Calculated properties

Q: What does DFT (r2SCAN) give for an O atom (bonded to 1 In, 1 Ga and 2 Zn; 3.23 Å from the defect) at interstitial H (charge +1; as a hydroxyl; nearest metals Ga at 2.4 Å, Zn at 2.5 Å, Zn at 2.7 Å, Zn at 2.8 Å and Ga at 2.9 Å) in glassy InGaZnO4 (remark: such values missed their lab check; a learned potential made the glass; includes a lasting rearrangement of the glass)?
A: The quadrupole coupling C_Q of ¹⁷O is -3.13 MHz and the field-gradient asymmetry η is 0.39.

Task: estimate the HSE06 ΔSCF on r2SCAN+rVV10 geometries result for a C atom (in a molecule with no bond to the surface; bonded to 3 H and N; one of 3 alike) of intact adsorbed NMe3 on amorphous SiO2 with 4.1 OH groups/nm² (coverage 0.69 × 10¹⁴ cm⁻²) (remark: not checked against measurements; one small patch, and a learned potential made the glass; the surface is metastable, as it has a lower form; at best metastable, as a reacted form is lower).
Answer: core-level C 1s binding-energy shift (relative to C bonded to 3 H and N in gaseous NMe3) 0.58 eV